Simulation summary

cristobalite-like GeSe₂ (I4̄2d, no. 122), Li interstitial defect, dopant-favourable growth limit, μ_Li − μ_Li(elemental) = -2.03 eV
functional: r²SCAN+rVV10 with HSE06 band edges
remark: a lower state may be missing; not checked against measurements
formation energy with Fermi level at valence band top (charge +1): -0.93 eV
formation energy with Fermi level in mid gap: 0.26 eV

clean monoclinic HfO₂(1̄11) surface, surface Hf atom (bonded to 6 O, and to Cl of the adsorbate; 1.3 Å below the adsorbate-free surface's top heavy atom; one of 2 alike) beside reacted SiH3Cl (split into SiH3 (on O) and Cl (on Hf)), adsorbate coverage of 0.76 per nm²
functional: HSE06 ΔSCF on r²SCAN+rVV10 geometries
remark: its lab check passed, but had no case like this; other products may be lower; less sure for a transition metal in a compound
core-level Hf 4f7/2 binding-energy shift (relative to the substrate's own line): 0.16 eV